DFT results

With HSE06, we obtain for the Hf_Zr-Nb_Zr associate in monoclinic zirconia (P2₁/c) an association energy (positive means attraction) for Fermi level at the host's own trapped hole's level of 0.01 eV, an association energy (positive means attraction) for Fermi level in the middle of the gap of 0.01 eV, an association energy (positive means attraction) for Fermi level at the conduction band minimum of 0.01 eV and an association energy (positive means attraction) for neutral pair from neutral constituents of 0.00 eV.

Calculations on C on O's site next to Li on Ga's site in beta-Ga2O3 (C2/m) with HSE06 (remark: C_O–Li_Ga(-2) has rearranged away from the named sites) yield an association energy (positive means attraction) for Fermi level at the conduction band minimum of -1.05 eV.

Calculations on the P_Si-Hᵢ associate in 3C-silicon carbide (F4̄3m) with HSE06 yield an association energy (positive means attraction) for Fermi level at the valence band maximum of -0.37 eV, an association energy (positive means attraction) for Fermi level in the middle of the gap of -0.37 eV, an association energy (positive means attraction) for Fermi level at the conduction band minimum of 0.41 eV and an association energy (positive means attraction) for neutral pair from neutral constituents of 1.38 eV.

With HSE06, we obtain for the Be_Ga-F_N associate in gallium nitride an association energy (positive means attraction) for Fermi level at the valence band maximum of 1.39 eV, an association energy (positive means attraction) for Fermi level in the middle of the gap of 1.79 eV, an association energy (positive means attraction) for Fermi level at the conduction band minimum of 1.01 eV and an association energy (positive means attraction) for neutral pair from neutral constituents of 3.55 eV.

With PBE0, we obtain for the C_N-V_Al associate in aluminum nitride (remark: C_N–v_Al(+4) can rearrange into a lower defect; C_N–v_Al(+4) may not be converged; C_N–v_Al can rearrange into a lower defect; v_Al can rearrange into a lower defect) an association energy (positive means attraction) for (C_N–V_Al)⁴⁺ formed from C_N³⁺ + V_Al⁺ of 7.16 eV.

Calculations on the Lu_Hf-S_O associate in monoclinic hafnium oxide (P2₁/c) with HSE06 (remark: the host may rearrange around Lu_Hf–S_O(+5); Lu_Hf–S_O(+5) may not be converged; the host may rearrange around S_O(+6); S_O(+6) may not be converged; a level of Lu_Hf–S_O may be missing) yield an association energy (positive means attraction) for (Lu_Hf–S_O)⁵⁺ formed from Lu_Hf⁻ + S_O⁶⁺ of 1.79 eV.

With HSE06, we obtain for the Cl_O-Hᵢ associate in alpha-alumina (R3̄c) (remark: a lower state of Cl_O–H_i(+3) may be missing) an association energy (positive means attraction) for (Cl_O–Hᵢ)³⁺ formed from Cl_O⁺ + Hᵢ⁺ + h⁺ of 0.67 eV.

With PBE0, we obtain for the B_Si-Oᵢ associate in beta-silicon nitride (remark: B_Si–O_i can rearrange into a lower defect) an association energy (positive means attraction) for (B_Si–Oᵢ)⁻ formed from B_Si⁻ + Oᵢ⁰ of 0.67 eV.

Calculations on the Si_Ga-Zn_Ga associate in IGZO (P2/m) (ordered alloy structure) with PBE0 yield an association energy (positive means attraction) for (Si_Ga–Zn_Ga)⁺ formed from Si_Ga⁺ + Zn_Ga⁰ of 0.25 eV and an association energy (positive means attraction) for (Si_Ga–Zn_Ga)⁰ formed from Si_Ga⁺ + Zn_Ga⁻ of 0.57 eV.

With HSE06, we obtain for the La_Zr-W_Hf associate in ordered Hf₀.₅Zr₀.₅O₂ (Pc) (ordered alloy structure) an association energy (positive means attraction) for (La_Zr–W_Hf)²⁺ formed from La_Zr⁰ + W_Hf²⁺ of 0.30 eV, an association energy (positive means attraction) for (La_Zr–W_Hf)⁺ formed from La_Zr⁻ + W_Hf²⁺ of 0.62 eV, an association energy (positive means attraction) for (La_Zr–W_Hf)⁰ formed from La_Zr⁻ + W_Hf⁺ of 0.49 eV, an association energy (positive means attraction) for (La_Zr–W_Hf)⁻ formed from La_Zr⁻ + W_Hf⁰ of 0.18 eV, an association energy (positive means attraction) for (La_Zr–W_Hf)²⁻ formed from La_Zr⁻ + W_Hf⁻ of 0.02 eV and an association energy (positive means attraction) for (La_Zr–W_Hf)³⁻ formed from La_Zr⁻ + W_Hf²⁻ of 0.11 eV.

With PBE0, we obtain for the C_O-Liᵢ associate in alpha-quartz silica (remark: the host may rearrange around C_O–Li_i(+3); C_O–Li_i(+3) may not be converged) an association energy (positive means attraction) for (C_O–Liᵢ)³⁺ formed from C_O²⁺ + Liᵢ⁺ of -1.69 eV.

Calculations on the Li_Zn-S_O associate in zinc oxide with HSE06 (remark: Li_Zn probably holds its hole too weakly here) yield an association energy (positive means attraction) for (Li_Zn–S_O)⁻ formed from Li_Zn⁻ + S_O⁰ of 0.04 eV.